Computed values

DLPNO-CCSD(T)/CBS//B3LYP-D4 plus ωB97M-V/SMD solvation run on cleavage of the Si-C bond in SiF3-CH2F by aqueous OH⁻, a cluster model for as-deposited and plasma-treated low-k dielectrics, 3 further explicit waters, etchant at 1 mol/L, associative path (remark: this method missed its lab check) finished: largest free energy barrier at 25 °C measured from the reactants or any preceding minimum = 145.6 kJ/mol, decadic logarithm of the Eyring–Polanyi rate per bond in s⁻¹ at 25 °C with etchant at 1 mol dm⁻³ = -12.7
LC-ωPBE-D3(BJ)/SMD//B3LYP-D4 run on Si–O bond cleavage in Si(OSiH3)(OH)2-OH (a cluster model of SiO2) by H3PO4 together with H3O⁺ in aqueous solution, 3 further explicit waters, etchant at 1 mol/L, its parts already together, an alternative to the lowest path found, associative path (remark: this method missed its lab check) finished: largest free energy barrier at 25 °C measured from the reactants or any preceding minimum = 68.1 kJ/mol
PBE0-D3(BJ)/SMD//B3LYP-D4 run on Si–Si cleavage through H3PO4-assisted water attack on SiF3-SiH3 (a molecular model of silicon) in aqueous solution, 3 further explicit waters, etchant at 1 mol/L, associative path (remark: this method missed its lab check) finished: largest free energy barrier at 25 °C measured from the reactants or any preceding minimum = 114.8 kJ/mol, decadic logarithm of the Eyring–Polanyi rate per bond in s⁻¹ at 25 °C with etchant at 1 mol dm⁻³ = -7.3
ωB97M-V/C-PCM//B3LYP-D4 run on SiH3–NHSiH3 + H3PO4 reaction in water (Si–N cleavage, cluster model of H-rich nitride or polysilazane), 3 further explicit waters, etchant at 1 mol/L, associative path (remark: this method missed its lab check; rough, as its top isn't a saddle; ωB97M-V's Si-N barriers are far below those from measured etch rates) finished: largest free energy barrier at 25 °C measured from the reactants or any preceding minimum = 58.1 kJ/mol, decadic logarithm of the Eyring–Polanyi rate per bond in s⁻¹ at 25 °C with etchant at 1 mol dm⁻³ = 2.6
r2SCAN-D4/SMD//B3LYP-D4 run on aqueous cleavage of the Si-O bond of SiH(SiH3)2-OH (a cluster model of silicon) by water (helped by H3PO4), 3 further explicit waters, etchant at 1 mol/L, associative path (remark: this method missed its lab check) finished: largest free energy barrier at 25 °C measured from the reactants or any preceding minimum = 63.6 kJ/mol, decadic logarithm of the Eyring–Polanyi rate per bond in s⁻¹ at 25 °C with etchant at 1 mol dm⁻³ = 1.7
LC-ωPBE-D3(BJ)/SMD//B3LYP-D4 run on H3O⁺-promoted hydrolysis of the Si–N bond of the Si3N4 model cluster Si(NHSiH3)2(OH)-NHSiH3 in water, 3 further explicit waters, etchant at 1 mol/L, an alternative to the lowest path found, associative path (remark: this method missed its lab check; ωB97M-V's Si-N barriers are far below those from measured etch rates) finished: largest free energy barrier at 25 °C measured from the reactants or any preceding minimum = 54.1 kJ/mol
LC-ωPBE-D3(BJ)/SMD//B3LYP-D4 run on hydrolysis of the Si–O bond in the SiO2 cluster model Si(OSiH3)(OH)2-OSiH3 by H2O in aqueous solution, 6 further explicit waters, in pure water, an alternative to the lowest path found, associative path (remark: this method missed its lab check) finished: largest free energy barrier at 25 °C measured from the reactants or any preceding minimum = 76.0 kJ/mol
LC-ωPBE-D3(BJ)/SMD//B3LYP-D4 run on the aqueous cleavage of the Ti-O bond of Ti(OH)3-OTi(OH)3 (a cluster model of TiO2) by OH⁻, 4 further explicit waters, etchant at 1 mol/L, hydrolysis (remark: this method missed its lab check; the metal has fewer neighbors than in many solids, so may react far more easily than its film; the metal may hold too few waters; ωB97M-V's barriers on metals are below measured ones; forms with a further bridge, which can be much lower, were left out) finished: largest free energy barrier at 25 °C measured from the reactants or any preceding minimum = 38.0 kJ/mol, decadic logarithm of the Eyring–Polanyi rate per bond in s⁻¹ at 25 °C with etchant at 1 mol dm⁻³ = 6.1